At the PBE level, monoclinic SnCu2S3(010) surface (17.2 Å film) (remark: doubtful: it includes the strain energy of another functional's geometry) shows a surface energy of 0.47 J/m^2. According to revPBE, RbCsI2(11-20) surface [R-3m, #166] (10.8 Å film) (remark: doubtful: it includes the strain energy of another functional's geometry) has a surface energy of 0.15 J/m^2. According to PET-OMat-S (machine-learned potential), L21 InCo2Fe(110) surface (8.3 Å film) has a surface energy of 1.54 J/m^2. At the r2SCAN level, NbSiC2(11-20) surface [R3m, #160] (4.8 Å film) shows a surface energy of 1.89 J/m^2. According to MACE-MPA-0 (machine-learned potential), tetragonal AgO(001) surface (4.6 Å film) has a surface energy of 0.62 J/m^2. According to MACE-MPA-0 (machine-learned potential), the (110) surface of inverse Heusler Mn2RuSi [F-43m] (6.1 Å film) has a surface energy of 2.03 J/m^2. At the r²SCAN+rVV10 level, WZrN2(11-20) surface [P-6m2, #187] (7.3 Å film) (remark: doubtful: it includes the strain energy of another functional's geometry) shows a surface energy of 1.19 J/m^2. At the PBE level, NiPtCoFe3(010) surface [Amm2, #38] (5.6 Å film) shows a surface energy of 2.26 J/m^2. According to PBEsol, CuO(101) surface [P42/mmc, #131] (10.1 Å film) has a surface energy of 0.74 J/m^2. At the LDA level, epsilon-InAu3(100) surface (9.4 Å film) shows a surface energy of 0.98 J/m^2. According to CHGNet 0.3.0 (machine-learned potential), the (10-10) surface of L11 PtCu [R-3m] (4.7 Å film) has a surface energy of 1.19 J/m^2. At the PET-OMAD-S (machine-learned potential) level, 4H-Ag(0001) surface (11.7 Å film) shows a surface energy of 0.97 J/m^2. In experiments on Ag (Fm-3m), the mean surface energy is 1.14 J/m² (crystal-vapor). At the PBEsol level, the (100) surface of LaCu2Si2 [I4/mmm] (6.2 Å film) shows a surface energy of 1.65 J/m^2. At the SevenNet-l3i5 (machine-learned potential) level, Ag2F(10-10) surface [P-3m1, #164] (12.5 Å film) shows a surface energy of 0.62 J/m^2. At the PET-OMat-S (machine-learned potential) level, W3Nb(010) surface [Cmmm, #65] (6.8 Å film) shows a surface energy of 3.00 J/m^2. According to PET-OMAD-S (machine-learned potential), Be4CdS3Se2(11-20) surface [R3m, #160] (7.2 Å film) has a surface energy of 0.40 J/m^2. At the BLYP level, IrWO4(100) surface [Cmmm, #65] (9.9 Å film) (remark: doubtful: it includes the strain energy of another functional's geometry) shows a surface energy of 1.54 J/m^2. According to r2SCAN, the (100) surface of Li2ScInO4 [I-4m2] (4.2 Å film) has a surface energy of 0.93 J/m^2. At the PBE level, BaCd2SbBi(11-20) surface [P3m1, #156] (4.9 Å film) shows a surface energy of 0.32 J/m^2. According to PBEsol, the (010) surface of WNbO4 [Cmmm] (10.6 Å film) has a surface energy of 1.34 J/m^2. At the PET-OMat-S (machine-learned potential) level, Al6NiCoRu(11-20) surface [P3m1, #156] (6.0 Å film) shows a surface energy of 1.40 J/m^2. At the MS2 level, hcp Zn(0001) surface [P63/mmc, #194] (7.4 Å film) shows a surface energy of 0.49 J/m^2. When the (0001) surface of Zn (P63/mmc) is measured, the surface energy is 0.575 J/m² (hcp, single crystal, (0001) face, cleavage). At the PBEsol level, TiN(001) surface (4.2 Å film) shows a surface energy of 1.59 J/m^2. According to LDA (VWN), WGe2(001) surface [I4/mmm, #139] (16.6 Å film) (remark: doubtful: it includes the strain energy of another functional's geometry) has a surface energy of 1.95 J/m^2.